Relaxed structures from a DFT study of Re on Si's site at the 90° Shockley partial in Si (Fd-3m)

They can include metastable forms and reference structures, such as a clean host or a free molecule. Learned potentials proposed many of the starting structures, and made any amorphous part.

The defect in the dipole's cell (ReSi575, net moment 1 μB), relaxed in r2SCAN:
576
Lattice="18.8433 -18.9121 -0.0004 21.0148 18.9121 -0.0003 0 0 15.3992" pbc="T T T"
Si 16.454 -12.986 0.045
Si 23.081 -12.988 0.046
Si 18.671 -12.198 0.039
Si 25.254 -12.154 0.04
Si 11.934 -9.836 0.031
Si 18.643 -9.837 0
Si 14.173 -9.04 -0.001
Si 9.705 -5.783 0.046
Si 31.78 -2.922 0.007
Si 28.419 0.187 0
Si 30.73 5.821 0.039
Si 32.956 6.68 0.044
Si 26.256 9.056 0.002
Si 28.493 9.862 0.032
Si 15.164 12.163 0.02
Si 21.751 12.21 0.033
Si 17.338 12.994 0.03
Si 23.966 12.998 0.046
Si 21.002 -16.15 0.098
Si 16.549 -15.347 0.084
Si 7.474 -6.651 0.05
Si 9.695 -3.367 0.067
Si 5.062 -2.746 0.106
Si 35.35 2.76 0.093
Si 8.644 2.897 0.128
Si 30.738 3.416 0.052
Si 4.336 3.57 0.101
Si 17.24 15.346 0.071
Si 23.866 15.359 0.087
Si 19.413 16.16 0.088
Si 31.271 -0.64 0.218
Si 37.931 -0.395 0.179
Si 2.47 0.404 0.186
Si 35.667 0.401 0.219
Si 4.729 -0.391 0.257
Si 9.086 0.619 0.533
Si 11.359 0.628 1.424
Si 15.75 -0.394 1.694
Si 24.683 0.391 1.705
Si 13.152 -3.47 1.825
Si 19.907 -3.54 1.833
Si 15.454 -2.739 1.822
Si 22.143 -2.734 1.826
Si 28.769 -2.621 1.836
Si 22.417 -0.384 1.759
Si 18.014 0.395 1.758
Si 18.289 2.744 1.819
Si 24.979 2.74 1.835
Si 11.774 2.91 1.784
Si 20.525 3.549 1.834
Si 27.277 3.486 1.842
Si 13.99 3.596 1.804
Si 14.051 5.935 1.842
Si 15.292 -9.838 1.928
Si 21.96 -9.828 1.921
Si 28.517 -9.799 1.867
Si 17.525 -9.054 1.918
Si 24.16 -9.01 1.913
Si 30.726 -6.792 1.855
Si 17.561 -6.69 1.878
Si 24.203 -6.656 1.879
Si 32.898 -5.973 1.938
Si 13.087 -5.85 1.879
Si 19.795 -5.9 1.871
Si 26.418 -5.86 1.863
Si 26.56 -3.499 1.854
Si 20.632 5.908 1.87
Si 27.338 5.865 1.889
Si 16.258 6.701 1.865
Si 22.865 6.699 1.882
Si 9.683 6.797 1.861
Si 16.279 9.045 1.9
Si 22.898 9.063 1.918
Si 11.9 9.805 1.862
Si 25.13 9.847 1.931
Si 18.475 9.851 1.913
Si 17.689 -16.139 2.015
Si 19.888 -15.345 2.014
Si 13.082 -13.014 1.976
Si 19.788 -12.987 1.97
Si 15.312 -12.211 1.964
Si 21.987 -12.187 1.964
Si 10.814 -9.02 1.957
Si 10.828 -6.615 1.96
Si 6.316 -5.884 1.981
Si 32.826 -3.636 1.976
Si 6.242 -3.511 2.018
Si 34.967 -2.783 1.999
Si 8.464 -2.646 2.029
Re 29.709 -0.41 2.034
Si 31.93 2.68 2.004
Si 5.434 2.769 2.036
Si 34.17 3.523 2.007
Si 7.564 3.66 2.041
Si 7.505 5.991 1.969
Si 29.594 6.636 1.955
Si 29.609 9.04 1.958
Si 18.438 12.206 1.951
Si 25.105 12.218 1.965
Si 20.635 13.001 1.963
Si 20.528 15.357 2.005
Si 22.725 16.152 2.018
Si 34.522 -0.453 2.113
Si 1.398 -0.401 2.104
Si 39.001 0.411 2.094
Si 5.799 0.422 2.206
Si 32.199 0.315 2.25
Si 8.081 -0.309 2.392
Si 12.377 -0.302 3.42
Si 27.845 0.308 3.427
Si 14.673 0.406 3.594
Si 29.639 -3.757 3.726
Si 25.412 -2.749 3.738
Si 12.027 -2.644 3.742
Si 19.09 -0.399 3.692
Si 25.626 -0.4 3.668
Si 21.346 0.408 3.698
Si 14.999 2.75 3.721
Si 17.222 3.537 3.747
Si 10.773 3.758 3.736
Si 18.636 -9.844 3.847
Si 25.224 -9.825 3.84
Si 20.851 -9.051 3.84
Si 27.42 -9.053 3.795
Si 14.166 -9.048 3.849
Si 14.199 -6.666 3.809
Si 20.883 -6.694 3.8
Si 27.425 -6.735 3.782
Si 29.639 -6.06 3.772
Si 16.454 -5.901 3.798
Si 23.096 -5.89 3.793
Si 16.556 -3.537 3.754
Si 23.195 -3.539 3.757
Si 18.82 -2.75 3.754
Si 28.35 2.643 3.771
Si 21.611 2.759 3.757
Si 23.873 3.546 3.761
Si 17.325 5.894 3.785
Si 23.972 5.91 3.803
Si 10.778 6.063 3.774
Si 12.998 6.74 3.772
Si 19.539 6.697 3.799
Si 26.225 6.679 3.818
Si 12.998 9.061 3.79
Si 19.57 9.056 3.834
Si 15.193 9.839 3.825
Si 21.785 9.85 3.847
Si 21.001 -16.151 3.947
Si 16.541 -15.354 3.931
Si 16.448 -12.993 3.893
Si 23.08 -12.991 3.894
Si 18.665 -12.205 3.888
Si 25.252 -12.158 3.888
Si 11.926 -9.848 3.88
Si 7.474 -6.651 3.9
Si 9.706 -5.783 3.896
Si 9.696 -3.368 3.917
Si 31.77 -2.908 3.942
Si 35.339 2.755 3.938
Si 30.687 3.375 3.905
Si 4.335 3.568 3.949
Si 30.704 5.795 3.891
Si 32.938 6.663 3.896
Si 26.254 9.059 3.854
Si 28.493 9.862 3.882
Si 15.157 12.177 3.861
Si 21.751 12.21 3.883
Si 17.333 13 3.878
Si 23.967 12.998 3.895
Si 17.228 15.354 3.927
Si 23.866 15.358 3.935
Si 19.404 16.162 3.93
Si 5.063 -2.747 3.955
Si 37.885 -0.398 3.996
Si 2.47 0.403 4.034
Si 35.594 0.388 4.034
Si 8.646 2.897 3.979
Si 4.73 -0.392 4.107
Si 31.213 -0.641 4.27
Si 9.09 0.619 4.383
Si 28.937 -0.63 5.24
Si 11.362 0.628 5.275
Si 15.75 -0.394 5.546
Si 28.628 -2.918 5.627
Si 22.383 -0.383 5.642
Si 18.015 0.393 5.613
Si 24.623 0.421 5.614
Si 11.776 2.91 5.635
Si 28.519 -9.798 5.718
Si 30.735 -6.785 5.71
Si 17.56 -6.691 5.728
Si 24.158 -6.7 5.723
Si 13.086 -5.851 5.729
Si 19.794 -5.901 5.722
Si 26.362 -5.934 5.7
Si 26.415 -3.598 5.667
Si 13.152 -3.471 5.675
Si 19.902 -3.541 5.686
Si 15.454 -2.74 5.673
Si 22.138 -2.736 5.682
Si 18.289 2.742 5.67
Si 24.957 2.761 5.696
Si 20.525 3.548 5.686
Si 27.254 3.497 5.705
Si 13.992 3.595 5.655
Si 14.053 5.934 5.693
Si 20.632 5.907 5.72
Si 27.331 5.873 5.745
Si 16.259 6.702 5.713
Si 22.865 6.699 5.733
Si 9.685 6.798 5.712
Si 16.278 9.048 5.746
Si 11.902 9.81 5.714
Si 13.082 -13.017 5.824
Si 19.78 -12.996 5.818
Si 15.311 -12.211 5.812
Si 21.978 -12.201 5.813
Si 15.292 -9.839 5.777
Si 21.943 -9.847 5.77
Si 17.524 -9.055 5.767
Si 10.813 -9.022 5.807
Si 24.138 -9.042 5.761
Si 10.828 -6.617 5.809
Si 32.913 -5.981 5.797
Si 6.317 -5.884 5.83
Si 7.506 5.993 5.819
Si 29.59 6.633 5.809
Si 29.608 9.038 5.808
Si 22.898 9.062 5.768
Si 25.129 9.848 5.783
Si 18.476 9.852 5.762
Si 18.436 12.207 5.799
Si 25.105 12.219 5.816
Si 20.633 13.003 5.811
Si 17.682 -16.144 5.861
Si 19.881 -15.352 5.862
Si 32.86 -3.648 5.857
Si 6.243 -3.512 5.867
Si 34.983 -2.758 5.865
Si 8.465 -2.646 5.878
Si 1.381 -0.402 5.94
Si 38.973 0.404 5.921
Si 31.93 2.669 5.852
Si 5.434 2.77 5.885
Si 34.161 3.521 5.852
Si 7.564 3.661 5.89
Si 20.524 15.36 5.851
Si 22.723 16.151 5.864
Si 34.549 -0.419 5.997
Si 32.245 0.318 6.145
Si 5.801 0.423 6.054
Si 8.082 -0.31 6.241
Si 12.38 -0.302 7.273
Si 28.048 0.325 7.319
Si 14.678 0.406 7.45
Si 25.755 -0.398 7.473
Si 27.42 -9.05 7.645
Si 27.421 -6.73 7.629
Si 29.638 -6.047 7.621
Si 16.455 -5.9 7.648
Si 23.1 -5.887 7.645
Si 29.641 -3.741 7.581
Si 16.556 -3.537 7.606
Si 23.205 -3.53 7.609
Si 18.818 -2.751 7.609
Si 25.428 -2.743 7.589
Si 12.029 -2.644 7.593
Si 19.08 -0.399 7.556
Si 21.33 0.411 7.574
Si 28.392 2.665 7.61
Si 15 2.75 7.574
Si 21.607 2.762 7.614
Si 17.225 3.535 7.599
Si 23.866 3.555 7.627
Si 10.771 3.758 7.586
Si 17.326 5.892 7.633
Si 10.778 6.063 7.625
Si 12.997 6.74 7.622
Si 13 9.06 7.641
Si 16.45 -12.989 7.742
Si 23.079 -12.992 7.744
Si 18.666 -12.202 7.737
Si 25.252 -12.159 7.738
Si 11.929 -9.845 7.73
Si 18.637 -9.841 7.698
Si 25.223 -9.825 7.69
Si 14.169 -9.045 7.698
Si 20.852 -9.049 7.69
Si 14.2 -6.664 7.659
Si 20.885 -6.69 7.652
Si 9.706 -5.784 7.747
Si 30.715 5.803 7.743
Si 23.969 5.916 7.66
Si 19.542 6.695 7.65
Si 26.222 6.682 7.676
Si 32.946 6.668 7.746
Si 19.571 9.054 7.683
Si 26.254 9.061 7.707
Si 15.198 9.831 7.676
Si 21.786 9.848 7.698
Si 28.493 9.862 7.733
Si 15.167 12.165 7.715
Si 21.752 12.209 7.731
Si 17.339 13.001 7.729
Si 23.967 12.996 7.745
Si 20.999 -16.152 7.794
Si 16.544 -15.349 7.779
Si 7.474 -6.651 7.751
Si 9.696 -3.367 7.768
Si 31.772 -2.887 7.79
Si 5.062 -2.747 7.802
Si 35.344 2.76 7.787
Si 8.644 2.898 7.828
Si 30.72 3.387 7.759
Si 4.334 3.567 7.798
Si 17.242 15.355 7.779
Si 23.866 15.357 7.783
Si 19.416 16.162 7.785
Si 4.726 -0.392 7.949
Si 37.913 -0.395 7.857
Si 2.464 0.402 7.871
Si 35.644 0.399 7.898
Si 31.305 -0.612 8.176
Si 9.087 0.62 8.233
Si 11.358 0.629 9.124
Si 29.071 -0.618 9.174
Si 15.755 -0.395 9.404
Si 24.709 0.403 9.441
Si 26.435 -3.585 9.522
Si 13.154 -3.47 9.527
Si 19.909 -3.539 9.537
Si 28.65 -2.901 9.493
Si 15.457 -2.739 9.527
Si 22.146 -2.734 9.533
Si 22.439 -0.386 9.48
Si 18.021 0.394 9.479
Si 18.291 2.744 9.525
Si 24.98 2.75 9.539
Si 11.774 2.911 9.485
Si 20.528 3.547 9.546
Si 13.989 3.597 9.505
Si 14.05 5.937 9.544
Si 15.295 -9.834 9.628
Si 21.947 -9.843 9.62
Si 28.518 -9.797 9.568
Si 17.528 -9.051 9.618
Si 24.143 -9.036 9.611
Si 30.733 -6.783 9.558
Si 17.563 -6.688 9.579
Si 24.166 -6.692 9.574
Si 32.916 -5.988 9.643
Si 13.088 -5.85 9.58
Si 19.797 -5.898 9.573
Si 26.371 -5.924 9.552
Si 27.276 3.483 9.551
Si 20.633 5.907 9.575
Si 27.341 5.863 9.594
Si 16.26 6.697 9.561
Si 22.867 6.697 9.592
Si 9.683 6.799 9.561
Si 16.283 9.039 9.594
Si 22.898 9.061 9.622
Si 11.901 9.812 9.563
Si 25.131 9.843 9.639
Si 18.477 9.85 9.611
Si 18.441 12.205 9.647
Si 17.688 -16.14 9.71
Si 19.886 -15.348 9.711
Si 13.09 -13.011 9.675
Si 19.784 -12.992 9.667
Si 15.317 -12.205 9.663
Si 21.981 -12.197 9.662
Si 10.815 -9.02 9.657
Si 10.829 -6.615 9.659
Si 6.315 -5.884 9.68
Si 32.86 -3.657 9.695
Si 6.24 -3.511 9.716
Si 34.986 -2.76 9.71
Si 8.463 -2.646 9.727
Si 31.956 2.663 9.712
Si 5.432 2.769 9.734
Si 34.176 3.528 9.705
Si 7.562 3.661 9.74
Si 7.504 5.992 9.669
Si 29.596 6.636 9.659
Si 29.61 9.04 9.658
Si 25.105 12.216 9.668
Si 20.638 13.001 9.66
Si 20.535 15.358 9.701
Si 22.73 16.152 9.714
Si 1.399 -0.4 9.791
Si 39.005 0.411 9.772
Si 34.612 -0.412 9.862
Si 5.793 0.421 9.902
Si 32.334 0.319 10.025
Si 8.077 -0.309 10.089
Si 12.373 -0.303 11.12
Si 28.098 0.312 11.223
Si 25.799 -0.395 11.346
Si 14.667 0.407 11.296
Si 29.655 -3.74 11.443
Si 25.441 -2.736 11.445
Si 12.025 -2.644 11.441
Si 19.121 -0.399 11.408
Si 21.396 0.401 11.431
Si 14.997 2.75 11.421
Si 17.22 3.539 11.449
Si 10.77 3.759 11.436
Si 18.642 -9.837 11.548
Si 25.225 -9.822 11.541
Si 14.173 -9.042 11.549
Si 20.857 -9.044 11.54
Si 27.422 -9.046 11.496
Si 14.204 -6.661 11.51
Si 20.892 -6.685 11.503
Si 27.426 -6.726 11.481
Si 29.644 -6.045 11.475
Si 16.461 -5.897 11.5
Si 23.107 -5.881 11.496
Si 16.565 -3.534 11.458
Si 23.217 -3.524 11.461
Si 18.833 -2.748 11.463
Si 28.409 2.658 11.467
Si 21.626 2.755 11.466
Si 23.89 3.534 11.481
Si 17.324 5.895 11.485
Si 23.98 5.9 11.512
Si 10.776 6.065 11.475
Si 12.994 6.745 11.474
Si 19.538 6.698 11.5
Si 26.236 6.658 11.534
Si 12.996 9.067 11.494
Si 19.57 9.057 11.533
Si 15.2 9.821 11.521
Si 21.785 9.851 11.549
Si 21 -16.15 11.646
Si 16.555 -15.343 11.63
Si 16.458 -12.983 11.592
Si 23.08 -12.99 11.594
Si 18.672 -12.197 11.587
Si 25.253 -12.157 11.588
Si 11.933 -9.841 11.58
Si 7.473 -6.652 11.6
Si 9.704 -5.784 11.596
Si 9.694 -3.368 11.617
Si 31.792 -2.898 11.63
Si 35.36 2.765 11.638
Si 30.732 3.394 11.605
Si 4.334 3.569 11.649
Si 30.722 5.807 11.592
Si 32.952 6.673 11.595
Si 26.259 9.046 11.561
Si 28.493 9.861 11.582
Si 15.174 12.149 11.555
Si 21.751 12.212 11.583
Si 17.343 12.995 11.576
Si 23.966 13 11.596
Si 17.249 15.347 11.62
Si 23.867 15.36 11.636
Si 19.422 16.16 11.631
Si 5.062 -2.746 11.655
Si 37.954 -0.393 11.708
Si 2.465 0.403 11.73
Si 35.709 0.409 11.746
Si 8.643 2.899 11.678
Si 4.726 -0.391 11.804
Si 31.351 -0.622 12.019
Si 9.083 0.62 12.082
Si 11.355 0.628 12.974
Si 29.147 -0.596 13.108
Si 15.749 -0.394 13.242
Si 18.014 0.395 13.308
Si 24.809 0.38 13.35
Si 11.773 2.91 13.334
Si 28.517 -9.792 13.42
Si 30.728 -6.769 13.42
Si 17.571 -6.684 13.43
Si 24.174 -6.686 13.425
Si 13.087 -5.85 13.429
Si 19.807 -5.893 13.426
Si 26.379 -5.912 13.404
Si 26.452 -3.573 13.38
Si 13.151 -3.47 13.374
Si 19.927 -3.534 13.393
Si 28.667 -2.883 13.352
Si 15.454 -2.739 13.372
Si 22.173 -2.731 13.395
Si 22.502 -0.388 13.357
Si 18.29 2.744 13.369
Si 25.004 2.734 13.403
Si 27.308 3.436 13.431
Si 20.527 3.549 13.386
Si 13.988 3.596 13.353
Si 14.05 5.934 13.391
Si 20.633 5.908 13.42
Si 16.257 6.701 13.414
Si 22.867 6.697 13.434
Si 9.683 6.803 13.412
Si 16.279 9.045 13.449
Si 11.897 9.823 13.419
Si 13.099 -13.002 13.524
Si 19.784 -12.991 13.519
Si 15.324 -12.199 13.512
Si 21.983 -12.195 13.514
Si 15.301 -9.829 13.478
Si 21.95 -9.84 13.47
Si 10.815 -9.019 13.506
Si 17.533 -9.047 13.469
Si 24.146 -9.031 13.462
Si 10.828 -6.615 13.509
Si 32.926 -6.015 13.482
Si 6.316 -5.883 13.53
Si 32.881 -3.696 13.517
Si 34.995 -2.772 13.549
Si 27.355 5.833 13.459
Si 7.505 5.995 13.52
Si 29.599 6.637 13.507
Si 29.61 9.04 13.507
Si 22.898 9.061 13.468
Si 25.13 9.847 13.482
Si 18.476 9.85 13.462
Si 18.439 12.204 13.499
Si 25.105 12.219 13.515
Si 20.636 13.003 13.513
Si 17.689 -16.14 13.565
Si 19.887 -15.347 13.564
Si 6.241 -3.511 13.567
Si 8.463 -2.646 13.578
Si 39.001 0.41 13.642
Si 31.969 2.685 13.556
Si 5.433 2.771 13.585
Si 34.188 3.539 13.552
Si 7.563 3.663 13.591
Si 20.53 15.359 13.555
Si 22.726 16.153 13.568
Si 1.398 -0.399 13.653
Si 34.672 -0.419 13.687
Si 5.795 0.423 13.755
Si 32.429 0.354 13.815
Si 8.078 -0.309 13.941
Si 12.376 -0.302 14.969
Si 14.672 0.407 15.143
Si 19.09 -0.398 15.237
Si 21.347 0.407 15.243
Si 27.421 -9.039 15.348
Si 27.427 -6.717 15.336
Si 29.633 -6.016 15.338
Si 16.457 -5.897 15.347
Si 29.616 -3.704 15.334
Si 16.558 -3.535 15.302
Si 23.247 -3.522 15.324
Si 18.821 -2.749 15.304
Si 25.484 -2.729 15.323
Si 12.026 -2.644 15.291
Si 25.963 -0.413 15.262
Si 14.998 2.75 15.27
Si 21.616 2.759 15.306
Si 17.222 3.538 15.296
Si 23.88 3.543 15.317
Si 10.77 3.758 15.285
Si 17.324 5.895 15.334
Si 10.777 6.063 15.323
Si 12.996 6.739 15.321
Si 19.539 6.698 15.348
Si 12.998 9.059 15.338
Si 25.227 -9.818 15.392
Si 20.859 -9.042 15.391
Si 14.202 -6.66 15.358
Si 20.9 -6.683 15.355
Si 23.119 -5.876 15.35
Si 28.459 2.61 15.366
Si 23.974 5.907 15.354
Si 26.228 6.674 15.368
Si 19.57 9.056 15.384
Si 15.196 9.831 15.379
Si 21.785 9.849 15.396
